| Crystal | Symmetry | System | Method | Result | observed |
|---|---|---|---|---|---|
| LaI5 (lanthanum iodide) | I4_122, no. 98 | - | DFT (r2SCAN) | ρ 4.07 g cm⁻³; cohesive energy per atom 2.82 eV atom⁻¹ | - |
| Cs2RbBr3 | P4/mmm | - | r2SCAN+rVV10 | ρ 4.41 g cm⁻³; decomposition energy (negative if stable) 4 meV/atom; cohesive energy per atom 3.17 eV atom⁻¹ | - |
| Be4Cl3F5 | P1, no. 1 | - | DFT (r2SCAN) | ρ 2.07 g cm⁻³; decomposition energy (negative if stable) 18 meV/atom; cohesive energy per atom 4.72 eV atom⁻¹ | - |
| Zr3Ti2Cu3 intermetallic | P6_3/mcm, no. 193 | - | DFT (r2SCAN) | ρ 6.77 g cm⁻³; decomposition energy (negative if stable) 35 meV/atom; cohesive energy per atom 4.86 eV atom⁻¹; electronic density of states at the Fermi level N(E_F) 1.09 per eV per atom | - |
| LiRuB (lithium ruthenium boride) | Fdd2, no. 43 | - | DFT (r2SCAN) | ρ 5.50 g cm⁻³; cohesive energy per atom 4.96 eV atom⁻¹; electronic density of states at the Fermi level N(E_F) 0.30 per eV per atom | - |
| MgSO4 | P2_1/c, no. 14 | - | DFT (r2SCAN) | ρ 2.86 g cm⁻³; cohesive energy per atom 4.77 eV atom⁻¹ | MgSO4 (orthorhombic): density 2.93 g/cm³; MgSO4 (phase not stated): cohesive energy 4.668 eV per atom (from formation enthalpy) |
| V2O5 (vanadium oxide) | Fdd2, no. 43 | - | DFT (PBEsol) | ρ 2.06 g cm⁻³ | V2O5 (orthorhombic, Pmmn): density 3.352 g/cm³ (298 K) |
| CsAlTiO4 (cesium aluminum titanium oxide) | F-43m, no. 216 | - | DFT (PBE) | ρ 3.17 g cm⁻³; decomposition energy (negative if stable) 11 meV/atom; cohesive energy per atom 5.95 eV atom⁻¹ | - |
| K2NaCoF6 (potassium sodium cobalt fluoride) | Immm, no. 71 | - | r2SCAN+U | ρ 3.25 g cm⁻³ | - |
| Fe11Co3Ir2 intermetallic | P4/mmm, no. 123 | - | DFT (r2SCAN) | ρ 10.12 g cm⁻³; decomposition energy (negative if stable) 15 meV/atom; cohesive energy per atom 5.14 eV atom⁻¹; electronic density of states at the Fermi level N(E_F) 0.40 per eV per atom | - |
| SbSI | R-3m, no. 166 | - | rev-vdW-DF2 | ρ 5.03 g cm⁻³; decomposition energy (negative if stable) 65 meV/atom | SbSI (Pnma): density 5.33 g/cm³ (308 K, X-ray) |
| O3-KCrO2 | - | - | DFT (r2SCAN) | ρ 4.28 g cm⁻³; cohesive energy per atom 4.65 eV atom⁻¹ | - |
| LaTiSbO6 | C2, no. 5 | - | DFT (r2SCAN) | ρ 5.58 g cm⁻³; cohesive energy per atom 5.98 eV atom⁻¹ | - |
| ZrZnAl2 intermetallic | I4/mmm, no. 139 | - | DFT (r2SCAN) | ρ 5.14 g cm⁻³; decomposition energy (negative if stable) 73 meV/atom; cohesive energy per atom 4.03 eV atom⁻¹; electronic density of states at the Fermi level N(E_F) 0.39 per eV per atom | - |
| KBaNbSe4 | P21/m | no spin | DFT (PBE) | ρ 3.87 g cm⁻³; cohesive energy per atom 4.19 eV atom⁻¹ | - |
| P4S3 | Pnma, no. 62 | - | r2SCAN+D4 | ρ 2.12 g cm⁻³; decomposition energy (negative if stable) 5 meV/atom | P4S3 (phase not stated): density 2.03 g/cm³ (290 K, orthorhombic) |